Calculated properties

| compound | space group | case | theory | remark | substitution energy [eV] |
|---|---|---|---|---|---|
| K2PbZrSe4 | P2/m | P substituting for Se (6-fold site), 1 in 16 | SOGGA | doubtful: it includes the strain energy of another functional's geometry | 1.72 |
| RbLiTe | P4/nmm, tetragonal | substitutional barium on the rubidium site (Ba_Rb), site fraction 1/16 | SevenNet-l3i5 (machine-learned potential) | - | -1.39 |
| Ti5Ge3 | P-31m, trigonal | substitutional bismuth on the germanium site (Bi_Ge), site fraction 1/18 | r2SCAN | - | 1.95 |
| Pt2CuAl | P4/mmm, tetragonal | substitutional tin on the copper site (Sn_Cu), site fraction 1/8 | HSE06 | doubtful: it includes the strain energy of another functional's geometry | 0.31 |